First-principles data

- ordered GaTeCl0.5Br0.5 in No. 8: rVV10 bulk modulus 16 GPa
- ordered Mg0.2Zn0.8S0.2Se0.8 in No. 160, (10-10)-plane biaxial strain: +1.5%, cell clamped out of plane: PBEsol effective mass of electrons 0.11 m_e